compound	theory	remark	result
CaFI on Mo0.25W0.75Se2	r2SCAN+rVV10 with HSE06 band edges	-	electron barrier from the lower sheet into the upper 1.80 eV
R3m NiS(02-21) on Pnma CaSnO3(010)	r2SCAN+rVV10 with HSE06 band edges	this method failed a lab check: a barrier's change between two metals on one substrate	electron barrier 1.49 eV; hole barrier 2.72 eV
C2/c Y2SiO5(11-1) on C2/c Al2Ge2O7(100)	r2SCAN+rVV10 with HSE06 band edges	-	valence offset (film less substrate) 0.797 eV; conduction offset (film less substrate) 1.70 eV
orthorhombic Cu$_3$PSe$_4$ (010) grown on trigonal BaMg$_2$P$_2$ (0001)	r2SCAN+rVV10	-	work of separation 0.776 J/m²; shortest distance across 2.13 Å; interface dipole 0.809 eV
cubic Ar (100) grown on orthorhombic BaSi$_2$O$_5$ (100)	r2SCAN+rVV10	-	work of separation 0.107 J/m²; shortest distance across 3.53 Å; interface dipole 0.0305 eV
cubic Na$_2$O (111)/tetragonal CdSiAs$_2$ (110) heterostructure	r2SCAN+rVV10 with HSE06 band edges	-	valence offset (film less substrate) -0.745 eV; conduction offset (film less substrate) 1.39 eV
orthorhombic CaPtO$_3$ (110)/cubic C (100) heterostructure	r2SCAN+rVV10 with HSE06 band edges	-	valence offset (film less substrate) -0.324 eV; conduction offset (film less substrate) -2.52 eV
In$_{0.0625}$Al$_{0.5}$Ga$_{0.4375}$As/InP interface (substrate: InP(001))	HSE06 with spin–orbit coupling	-	electron barrier from the first layer into the second -0.354 eV; hole barrier from the first layer into the second 0.343 eV; calculated first layer's gap 1.40 eV; calculated second layer's gap 1.38 eV
Zr (0001) on top of Hf-terminated SrHfO$_3$ (010)	r2SCAN+rVV10	-	spacing 1.51 Å
tetragonal Pd$_4$S (100)/monoclinic Rb$_2$PaF$_7$ (11$\bar{1}$)	r2SCAN+rVV10 with HSE06 band edges	this method failed a lab check: a barrier's change between two metals on one substrate	electron barrier 0.560 eV; hole barrier 5.37 eV
Nb/GaAs (110)	DFT (r2SCAN)	-	interface energy -0.182 J/m²
tetragonal BaO$_2$ (001)/hexagonal GaN (11$\bar{2}$0) heterostructure	r2SCAN+rVV10 with HSE06 band edges	-	valence offset (film less substrate) -1.28 eV; conduction offset (film less substrate) -0.624 eV